DFT results

## OsSiS (space group Pmn21)
HSE06 results
computed minimum vertical gap between the valence and conduction bands: 1.76 eV
bandgap calculated with spin–orbit coupling (SOC): 1.19 eV

## alpha-BeBr₂
HSE06+D3 results
computed minimum vertical gap between the valence and conduction bands: 6.67 eV
calculated density: 3.61 g cm⁻³
signed distance to the hull of all other phases (positive above): -1089 meV/atom
measured: density 3.465 g/cm³ (orthorhombic, 298 K)